Simulation summary

MgSn5O6 (P4mm) (-0.75% biaxial strain in the (001) plane) was studied in PBE+D3(BJ), where its E<sub>strain</sub> equals 1.160 meV atom⁻¹ and its mean in-plane stress σ<sub>∥</sub> (positive = tensile) equals -1.293 GPa.
Within MACE-MPA-0+D3(BJ) (machine-learned potential), W<sub>2</sub>S<sub>3</sub>Se (No. 8) (-1.5% strain along the [010] axis, no transverse cell relaxation) is found to have an E<sub>strain</sub> of 3.267 meV atom⁻¹ and an axial stress under uniaxial loading (tensile positive) of -3.906 GPa.